Calculated properties

compound	space group	case	functional	repulsion U in the frontier d bands by constrained RPA [eV]	ratio U/W of the frontier d bands by constrained RPA	ratio of the cost of moving an electron between two ions to its orbitals' spread by hopping
Sr₂CuTeO₆	I4/m, #87	bands: r2scan	constrained RPA (on r²SCAN's bands without spin)	2.3	3.43	3.49